Formula; Case; Method; Remark; Specific resistance added to the clean boundary's [fΩ m²]; Specific resistance [fΩ m²]; Mean electron reflection probability [%]; Landauer conductance per area [×10¹⁵ S/m²]
Mn at the Σ3 (111)[1-10] symmetric tilt grain boundary (coherent twin) in fcc Ir; substituting for Ir, 1.3 solute atoms per nm²; r2SCAN + Landauer transport; "this method missed its lab check on pure metals' clean boundaries; what a magnetic solute adds depends strongly on the functional; may not be converged"; 0.0822; 0.180; 25.4; 1.412